DFT results

Rb₂SbCl₆ (space group P4/mmm, No. 123) by PBE -> E_f -1.39 eV/atom
Na₂LaIO₆ (space group P2₁, No. 4) by PBE -> E_f -1.65 eV/atom
KBiF6 (space group P42/mcm) by r2SCAN -> E_f -2.38 eV/atom
KAgPdF₆ (space group P312, No. 149) by r2SCAN -> E_f -1.85 eV/atom